Simulation summary

* coccinite (mercury diiodide): r²SCAN+rVV10 magnetic moment 0.00 μB per atom
* Li2NiPt3 in P-62m: r2SCAN magnetic moment 0.19 μB per atom
* orthorhombic BeSiP2 in #26: r2SCAN magnetic moment 0.00 μB per atom
* NaFe4B2N2F10 in P21: r²SCAN+U magnetic moment 0.00 μB per atom
* orthorhombic ZnSb2 in #61: r2SCAN magnetic moment 0.00 μB per atom
* tetragonal Be2Cr3Li6Si6F6 in #139: r2SCAN magnetic moment 0.00 μB per atom
* cubic Ti2In2O7 in #227: HSE06 magnetic moment 0.00 μB per atom
* triclinic Ti5Pb5O14 in #1: r²SCAN+U magnetic moment 0.00 μB per atom
* rhombohedral BiKTeSe in #160: r²SCAN+rVV10 magnetic moment 0.00 μB per atom
* tetragonal palladium monoxide in #131: HSE06 magnetic moment 0.00 μB per atom
* orthorhombic ordered DyAlTe0.5Se2.5 in #38: r²SCAN+D4 (remark: 4f moments left out) magnetic moment 0.00 μB per atom
* monoclinic In2Cs2O3 in #14: r2SCAN magnetic moment 0.00 μB per atom
* monoclinic YLuKSbO6 in #5: r2SCAN magnetic moment 0.00 μB per atom
* YTa3N6 in P21/m: r2SCAN magnetic moment 0.00 μB per atom
* cubic WYBaKO6 in #216: r2SCAN magnetic moment 0.00 μB per atom
* LiBr in P63/mmc: r2SCAN magnetic moment 0.00 μB per atom